Simulation summary

Q: What does rev-vdW-DF2 give for the reaction B2* → 2 B* on Si-terminated tetragonal MoSi2(112) (remark: not checked against measurements; the surface itself rearranges; an adsorbed atom has sunk below the surface)?
A: The reaction energy (each species adsorbed separately) is -0.13 eV.

Task: estimate the rev-vdW-DF2//r2SCAN+rVV10 result for the reaction InCl2* + F* + SiCl4(g) → InCl3* + SiFCl3(g) at a top In atom (originally bonded to 6 F) on InF3(01-12) (1.17 nm² cell) (remark: not checked against measurements; a state may be metastable).
Answer: reaction energy of the ligand's uptake -0.43 eV

Task: estimate the ωB97M-V//ωB97X-D3(BJ) result for the protolytic elimination of CH4 from AlH(CH3)2 + HCl to form AlH(CH3)Cl in the gas phase.
Answer: reaction enthalpy at 298 K -169.0 kJ/mol, Gibbs energy of reaction at 100 °C and 1 bar -165.6 kJ/mol, Gibbs energy of reaction at 200 °C and 1 bar -164.8 kJ/mol, Gibbs energy of reaction at 300 °C and 1 bar -163.8 kJ/mol and Gibbs energy of reaction at 400 °C and 1 bar -162.6 kJ/mol

Task: estimate the r2SCAN+rVV10 result for the band of the symmetric C-H stretch of CH3 bonded to Si (3 modes per cell) at the reacting site after the step N-H* + SiMe3(NMe2) → N-SiMe3* + HNMe2 on silicon (100)-(2×1) surface with one NH2 group and one hydrogen atom per dimer and the groups lined up on one side of the row (1.2 nm² cell) (remark: the product may have lower forms).
Answer: mean length of the stretching bonds 1.095 Å and Cartesian force constant between the bond's two atoms (along the bond) 29.9 eV/Å²

Q: What does r2SCAN ΔSCF on r2SCAN+rVV10 geometries give for a surface Ir atom (bonded to 9 Ir, and to S of the adsorbate; 1.1 Å below the adsorbate-free surface's top heavy atom) beside intact adsorbed EtSH on Ir(111)-(2×2) with 0.25 ML of O in fcc sites (coverage 0.98 per nm²) (remark: its lab check passed, but had no case like this)?
A: The core-level Ir 4f7/2 binding energy (from the Fermi level, calibrated to one measured line) is 60.52 eV, the core-level Ir 4f7/2 binding-energy shift (relative to the substrate's own line) is -0.29 eV, the initial-state part of the Ir 4f7/2 shift (relative to the substrate's own line) is -0.47 eV and the final-state (screening) part of the Ir 4f7/2 shift (relative to the substrate's own line) is 0.18 eV.

Q: What does rev-vdW-DF2//r2SCAN+rVV10 give for an inhibitor layer of hexamethyldisilazane (bound by SiMe3(NHSiMe3) + H* → SiC3H9* + SiC3H11N) on amorphous Al2O3 surface with an OH density of 7.2 nm⁻² (1.11 nm² cell) (remark: r2SCAN+rVV10 missed its lab check on layers' densities and losses; one patch of a glass that a learned potential made; the slab has a lower form; this layer may not form)?
A: The saturation coverage (until sites run out or further molecules gain over 0.5 eV less than the first) is 2.7 molecules per nm².

Q: What does LC-ωPBE-D3(BJ)/SMD//B3LYP-D4 give for the aqueous oxidation of the Si-Si bond of Si(OH)3-SiH3 (a cluster model of silicon) by H2O2 (3 further explicit waters, etchant at 1 mol/L, multistep oxidation) (remark: this method missed its lab check; in ωB97M-V/SMD it lies below a neighboring minimum, so is no barrier from that side)?
A: The Gibbs energy of the first transition state relative to the separated reactants (Si-O forms and H transfer, 25 °C) is 73.6 kJ/mol and the Gibbs energy of the second transition state relative to the separated reactants (H transfer, 25 °C) is 69.4 kJ/mol.

Q: What does HSE06 on r2SCAN+rVV10 geometries give for 2D GeSe (monolayer, SnS prototype) (at +4% biaxial strain, relaxed from a polar start) (remark: not checked against measurements)?
A: The theoretical band gap is 2.20 eV.

Q: What does harmonic transition-state theory on optB88-vdW//rev-vdW-DF2 give for TaCl_ads + H_ads -> Ta_ads + HCl_ads on TaSi2(10-12) (Si-terminated) (remark: the same calculation in rev-vdW-DF2 missed its lab check on barriers)?
A: The log10 of the forward rate constant in s⁻¹ (200 °C, per site at unit coverages) is -18.6, the log10 of the forward rate constant in s⁻¹ (300 °C, per site at unit coverages) is -13.0, the log10 of the forward rate constant in s⁻¹ (400 °C, per site at unit coverages) is -9.1 and the log10 of the backward rate constant in s⁻¹ (300 °C, per site at unit coverages) is 9.6.

Task: estimate the LAK on r2SCAN geometries result for an O atom (neighbours Ga at 1.81 Å (which has 4 O), Zn at 1.86 Å (3 O), Ga at 1.99 Å (3 O); 2.67 Å from the defect) at an O vacancy holding two H (charge 0; as two H on metals; the missing O was bonded to 1 Ga and 2 Zn; nearest metals Ga at 1.8 Å, Zn at 2.0 Å, Zn at 2.8 Å, In at 2.9 Å and Ga at 3.7 Å) in amorphous InGaZnO4 of low density (4.75 g/cm³) (remark: such values missed their lab check; a learned potential made the glass).
Answer: quadrupole coupling C_Q of ¹⁷O 4.88 MHz and field-gradient asymmetry η 0.59

Q: What does DFT (r2SCAN) give for an O atom (bonded to 3 In and 1 Zn; 2.84 Å from the defect) at interstitial H (charge -1; as a hydroxyl; nearest metals In at 2.6 Å, Ga at 2.7 Å, In at 2.7 Å, In at 3.1 Å and Zn at 3.2 Å) in amorphous In-Ga-Zn-O (In:Ga:Zn = 10:1:1) (remark: not checked against measurements; a learned potential made the glass; metals trap two of the electrons, and in HSE06 such forms are almost never as stable as charge +1; includes a lasting rearrangement of the glass; without the cell's charged background, about 0.2 eV higher per unit of positive charge; with the core hole its sign may differ)?
A: The initial-state O 1s binding-energy shift (relative to its element's mean in the defect-free film) is 0.29 eV and the initial-state O 1s binding-energy shift (relative to the same atom without the defect) is 0.01 eV.

Q: What does TASK give for a dangling bond on a Ga atom back-bonded to two As and one O, near the interface between Al2O3 and In0.5Ga0.5As(001) terminated by cations (0.3 Å into the In0.5Ga0.5As from interface 2, the lower cation-terminated (001) face of In0.5Ga0.5As against Al2O3) (remark: one site in one model; its depth differs with its charge; the same calculation in HSE06 failed its lab check on Si and SiC)?
A: The effective correlation energy U (charge 0) is -0.04 eV.

Q: What does PBEsol + Boltzmann transport with a constant mean free path give for Mg3FeAl9Si5 (P-62m) (r2SCAN structure) (remark: not checked against measurements)?
A: The transverse orbital magnetoresistance Δρ/ρ (averaged over three axes, with field times mean free path at 100 T nm) is 2.7 %, the transverse orbital magnetoresistance Δρ/ρ (averaged over three axes, with field times mean free path at 1000 T nm) is 72 %, the longitudinal orbital magnetoresistance Δρ/ρ (averaged over three axes, with field times mean free path at 100 T nm) is 1.3 % and the longitudinal orbital magnetoresistance Δρ/ρ (averaged over three axes, with field times mean free path at 1000 T nm) is 25 %.

Q: What does ωB97M-V//ωB97X-D3(BJ) give for the ionizing electron–IrF(NH2) collision producing IrF + NH2⁺ + 2e in the gas phase (remark: not checked against measurements; includes a large, rough spin-orbit shift; a ground state's spin is unsure)?
A: The thermochemical threshold energy at 0 K is 14.73 eV.

Task: estimate the scalar-relativistic r2SCAN result for an isolated pair of neutral Ru and W atoms (lowest electronic state found, classical scattering by the repulsive part of the potential, by centre-of-mass energy) (remark: not checked against measurements).
Answer: momentum-transfer cross section (at 100 eV) 4.67 Å², momentum-transfer cross section (at 300 eV) 3.21 Å², momentum-transfer cross section (at 1000 eV) 1.93 Å² and momentum-transfer cross section (at 3000 eV) 1.09 Å²

Q: What does dielectric-dependent range-separated hybrid r2SCAN give for Si on Se's site in free-standing monolayer 2H-WSe2 (remark: such values missed their lab check)?
A: The transition level above valence band (0/-1) is 1.25 eV, the transition level below conduction band (0/-1) is 1.32 eV, the transition level relative to the vacuum level (0/-1) is -4.51 eV, the transition level above valence band (-1/-2) is 2.71 eV, the transition level below conduction band (-1/-2) is -0.14 eV and the transition level relative to the vacuum level (-1/-2) is -3.05 eV.

Q: What does ωB97X-D3(BJ) give for the gas-phase protolysis Ru(C2H5)Cp(CO)2 + HCOOH → Ru(HCOO)Cp(CO)2 + C2H6?
A: The Ru-C distance (reacting bond in the first reactant) is 2.13 Å, the Ru-C Mayer bond order (reacting bond in the first reactant) is 0.91, the Hirshfeld charge on the Ru in the first reactant is 0.33 e, the H-O distance (reacting bond in the second reactant) is 0.97 Å and the H-O Mayer bond order (reacting bond in the second reactant) is 0.95.

Q: What does DFT (r2SCAN) give for a Sb substitutional on Ga (SbGa) in GaN (gallium(III) nitride) (in its lowest form at each charge) (remark: not checked against measurements)?
A: The relaxation volume (charge +1, Fermi level at the valence band top) is 11.7 Å³, the relaxation volume (charge +1, Fermi level at the conduction band bottom) is 17.4 Å³, the slope of the formation energy with tensile biaxial strain in the (001) plane (charge +1, Fermi level at the valence band top) is -233 meV/% and the slope of the formation energy with tensile strain under uniaxial stress along [100] (charge +1, Fermi level at the valence band top) is -79 meV/%.

Q: What does rev-vdW-DF2 give for adsorbed CH3CHOH on Ru(0001)?
A: The shortest bond from adsorbate C to surface Ru is 2.15 Å, the shortest bond from adsorbate H to surface Ru is 1.95 Å, the shortest bond from adsorbate O to surface Ru is 2.23 Å, the longest C-H bond length within the adsorbate is 1.16 Å, the C-C bond length within the adsorbate is 1.52 Å and the C-O bond length within the adsorbate is 1.48 Å.

Q: What does r2SCAN+rVV10 give for a free-standing (112) film of 8 cation layers cut from tetragonal (P42/nmc) ZrO2 (indexed on a 3.6 × 3.6 × 5.2 Å cell, with 3 HF taken up on each face per 37 Å² cell) (remark: not checked against measurements; it may have no barrier to the lower form; only metastable)?
A: The effective coordination number in cation layer 1 (counted from the surface, mean of both faces) is 6.4, the effective coordination number in cation layer 2 (counted from the surface, mean of both faces) is 6.1, the effective coordination number in cation layer 3 (counted from the surface, mean of both faces) is 6.2 and the effective coordination number in cation layer 4 (counted from the surface, mean of both faces) is 6.4.

Task: estimate the RPBE//rev-vdW-DF2 result for the reaction W(Cp)* + O* → W* + cyclo[CH(O)CHCHCHCH]* on W(110) (remark: this method puts whole depositions too far uphill).
Answer: reaction energy (each species adsorbed separately) 2.09 eV

Q: What does PBEsol at r2SCAN's lattice give for C on O's site next to Ti on Hf's site in monoclinic HfO2 (P21/c) (charge +4, at a 3-fold site of O, C1 symmetry)?
A: The mean distance from C to 2 O neighbours (for the defect's C) is 1.318 Å.

Task: estimate the r2SCAN-D4//rev-vdW-DF2 result for crystalline Os(C5H5)2 (molecular crystal, space group Pnma, 4 formula units per primitive cell, hypothetical packing copied from the Ru analogue) (remark: the same calculation in rev-vdW-DF2 missed its lab check on differences between like compounds; melting and decomposition are ignored; this method overstates metal-organics' vapor pressures, on average over tenfold).
Answer: log10 of the vapor pressure in Pa (25 °C) 0.2, log10 of the vapor pressure in Pa (50 °C) 1.3, log10 of the vapor pressure in Pa (100 °C) 3.1, log10 of the vapor pressure in Pa (150 °C) 4.4 and sublimation temperature at a vapor pressure of 1 Torr 345 K

Q: What does rev-vdW-DF2 give for the dissociation of adsorbed HCOOH into adsorbed CHOH and O on O-precovered Mo(110) (6.2 O atoms per nm²) (1.12 nm² cell) (remark: the barrier may be too high, as the path starts above the reactants' lowest state)?
A: The O-C distance in the transition state (breaking bond) is 1.73 Å, the magnitude of the transition state's imaginary frequency (rigid slab) is 233 cm-1, the net Bader charge on the adsorbate in the transition state is -0.84 e and the zero-point correction to the forward barrier is -0.03 eV.

Q: What does r2SCAN with HSE06 band edges give for a Ti substitutional on Si (TiSi) in ordered Ge0.25Si0.75 (P-4m2) (an ordered alloy, on the 2g site with 2 Si + 2 Ge neighbours at a mean 2.38 Å) (remark: this method missed its lab check)?
A: The only stable charge is 0.00 e.

Task: estimate the ωB97M-V//ωB97X-D3(BJ) result for HfF3(NH2)⁺ → HfF3⁺ + NH2 (gas phase) (remark: not checked against measurements).
Answer: dissociation energy at 0 K 2.69 eV

Q: What does r2SCAN with semicore states give for an O atom (bonded to 2 In and 1 Ga at 1.81 to 2.13 Å) in amorphous In-Ga oxide (In:Ga = 2:1) (defect-free, quenched sample 1) (remark: such values missed their lab check; a learned potential made the glass)?
A: The quadrupole coupling C_Q of ¹⁷O is 5.97 MHz.

Q: What does RPBE//rev-vdW-DF2 give for the reaction NH* → H* + N* on N/Ti-terminated TiN(100) (remark: not checked against measurements)?
A: The reaction energy (each species adsorbed separately) is 1.73 eV.

Q: What does LAK + Landauer transport give for the Σ11(113) [1-10]-axis symmetric tilt boundary in face-centered cubic silver (remark: the same calculation in r2SCAN missed its lab check)?
A: The specific resistance is 0.0640 fΩ m², the mean electron reflection probability is 5.28 % and the Landauer conductance per area is 0.8255 ×10¹⁵ S/m².

Task: estimate the DFT (r2SCAN) result for an O atom (bonded to 3 In and 1 Zn; to 2 In and 1 Zn without the defect; 3.00 Å from the defect) at interstitial H (charge -1; as a hydroxyl; nearest metals In at 2.4 Å, In at 2.7 Å, In at 2.7 Å, In at 2.7 Å and In at 2.8 Å) in indium zinc oxide (amorphous, 5 In per 1 Zn) (remark: not checked against measurements; a learned potential made the glass; it may ionize in a larger cell; metals trap two of the electrons, and in HSE06 such forms are almost never as stable as charge +1; without the cell's charged background, about 0.2 eV higher per unit of positive charge; with the core hole its sign may differ).
Answer: initial-state O 1s binding-energy shift (relative to its element's mean in the defect-free film) -0.03 eV and initial-state O 1s binding-energy shift (relative to the same atom without the defect) 0.63 eV

Q: What does rev-vdW-DF2 give for the reaction CHNH2* → CHNH* + H* on Co(0001) (remark: not checked against measurements)?
A: The reaction energy (each species adsorbed separately) is -0.52 eV.

Q: What does PBE0-D3(BJ)//ωB97X-D3(BJ) give for the gas-phase dissociative electron attachment e⁻ + ZrCl3(OiPr) → ZrCl2(OiPr) + Cl⁻ (remark: not checked against measurements)?
A: The thermochemical threshold energy at 0 K is 1.46 eV.